Task: estimate the r2SCAN+U result for tetragonal Cl5F4Pu4 (I4/m, tetragonal).
Answer: density of electronic states at ε_F 0.86 per eV per atom